Calculated properties

* a-InGaO (In:Ga = 1:1), O atom (bonded to 2 In and 1 Ga at 1.86 to 2.27 Å), no defects, quench #5: DFT (r2SCAN) (remark: such values missed their lab check; a learned potential made the glass) ¹⁷O quadrupole coupling constant (C_Q) 5.07 MHz, EFG asymmetry parameter η 0.87
* amorphous In-Ga-Zn oxide (In:Ga:Zn = 1:3:6), O atom (bonded to 1 In, 1 Ga and 2 Zn; 3.07 Å from the defect) at an O vacancy holding one H (charge -1; as H on metal; the missing O was bonded to 1 Ga and 2 Zn; nearest metals Ga at 1.8 Å, Zn at 1.9 Å, Zn at 2.5 Å, Ga at 2.9 Å and Zn at 3.4 Å): HSE06 on r2SCAN geometries (remark: such values missed their lab check; a learned potential made the glass; it may ionize in a larger cell; metals trap two of the electrons, and in HSE06 such forms are almost never as stable as charge +1) ¹⁷O quadrupole coupling constant (C_Q) -1.79 MHz
* amorphous 1:2:1 indium-gallium-zinc oxide, O atom (bonded to 1 In, 2 Ga and 1 Zn; 3.37 Å from the defect) at an O vacancy holding one H (charge -1; as H on metal; the missing O was bonded to 2 In, 1 Ga and 1 Zn; nearest metals Zn at 1.9 Å, In at 2.3 Å, In at 2.3 Å, Ga at 2.5 Å and In at 3.4 Å): LAK on r2SCAN geometries (remark: such values missed their lab check; a learned potential made the glass; it may ionize in a larger cell; metals trap two of the electrons, and in HSE06 such forms are almost never as stable as charge +1; the sign means little, as η is near 1) ¹⁷O quadrupole coupling constant (C_Q) -2.46 MHz
* amorphous In-Ga-Zn oxide (In:Ga:Zn = 3:2:1), O atom (bonded to 3 Ga; 3.56 Å from the defect) at an O vacancy (charge 0; the missing O was bonded to 3 In; nearest metals In at 1.7 Å, In at 2.0 Å, In at 2.3 Å, Ga at 3.0 Å and Ga at 3.5 Å): HSE06 on r2SCAN geometries (remark: such values missed their lab check; a learned potential made the glass) ¹⁷O quadrupole coupling constant (C_Q) 5.68 MHz